Computed values

[r²SCAN+rVV10] free-standing (010)-oriented film of polar orthorhombic HfO2 (Pmn21, 2 cation layers thick), clean slab, indexed to a 3.4 × 5.1 × 3.8 Å bulk cell (remark: not checked against measurements): surface stress along the 5.09 Å cell edge (tensile positive) = 1.37 N/m, τ⊥ (surface stress normal to the 5.09 Å cell edge, tension positive) = 2.01 N/m, magnitude of the surface stress fxy (x along the 5.09 Å cell edge) = 3.04 N/m
[HSE06 on r²SCAN geometries] amorphous InGaZnO4 generated with a cooling rate of 270 K/ps, O atom (bonded to 3 In and 1 Zn; 3.04 Å from the defect) at an O vacancy holding two H (charge 0; as two H on metals; the missing O was bonded to 2 In, 1 Ga and 1 Zn; nearest metals Ga at 1.8 Å, In at 2.2 Å, In at 2.3 Å, Zn at 2.3 Å and In at 3.6 Å) (remark: such values missed their lab check; a learned potential made the glass): ¹⁷O C_Q = 3.71 MHz